Calculated properties

Mg2ZrMnN4 [P2/m] was studied in MS-PBEl, where its net spin moment equals 0.38 μB/atom. V2AgTe4 [P3m1] was studied in r2SCAN+rVV10, where its net spin moment equals 0.43 μB/atom.